{"compound": "low-density a-InGaZnO4 model with ρ = 5.53 g·cm⁻³", "system": "O atom (bonded to 2 In and 1 Ga; 3.74 Å from the defect) at interstitial H (charge -1; as H on metal; nearest metals Ga at 1.5 Å, Ga at 2.5 Å, Ga at 2.6 Å, Zn at 3.2 Å and Ga at 3.4 Å)", "method": "HSE06 on r2SCAN geometries", "remark": "such values missed their lab check; a learned potential made the glass; usually not the lowest form at this charge; includes a lasting rearrangement of the glass", "quadrupole coupling C_Q of ¹⁷O [MHz]": 5.52}